Calculated properties

At the r2SCAN+rVV10 level, the reaction Na-O + NH3 → Na-NH2 + H-O of one molecule with one Na-O bond in amorphous phase of Na2Si2O5 (at one 2.27 Å bond picked for a low transition state, with the attacked Na bonded to 4 O, and the leaving O to 1 Si and 3 Na at angles of 88°, 120° and 139° to the bond, with the molecule beside it, before it reacts) (remark: a learned potential made the glass; other bonds change too) shows a Bader charge on Na at the site of attack of 0.88 e, a Bader charge on the leaving O atom of -1.60 e, a partial charge (Bader) on the molecule's N of -1.40 e and a Bader effective charge of the H atom that undergoes transfer of 0.49 e.